Calculations on the (100) surface of PdPtGe2 (Pmn21) (7.3 Å film) with PBEsol yield an E_surf of 1.41 J m-2.
With PBE, we obtain for v(N)⁰ (next to 6 Al) in ordered Sc₀.₂₅Al₀.₇₅N (No. 221) (32-atom cell, from the pure elements) an energy of formation of 5.26 eV.
With rev-vdW-DF2, we obtain for a two-dimensional (2D) nanosheet of Mo2 S3 Se3 W1 (No. 8) (1 layer) (remark: doubtful) a conduction band minimum below the vacuum level of 4.08 eV.
Calculations on a (0001)-oriented hcp rhodium surface (4.4 Å film) with PBE yield an electronic DOS in a window of about ±0.2 eV centered on the Fermi energy of 2.010 states/eV per atom.
Calculations on N4 Nb1 Ta2 V1 (No. 38) with SevenNet-0 (machine-learned potential) yield a polycrystalline shear wave velocity of 3.491 km/s and an elastic-constant Debye temperature TD of 529.7 K.
With r2SCAN, we obtain for ordered Ge₀.₅Si₀.₅O₂ (No. 141) a maximum phonon frequency at Γ (simulation cell) of 1014 cm^-1.
With RPBE, we obtain for La2 Lu1 O6 Sc1 (No. 6) (remark: doubtful: it includes the strain energy of another functional's geometry) a formation energy of -3.33 eV/atom.
In the lab, CdS (F-43m) shows an electronic permittivity of 5.27 (zincblende). With PBEsol, we obtain for cubic cadmium sulfide (No. 216) (remark: doubtful) a direction-averaged optical dielectric constant of 6.641.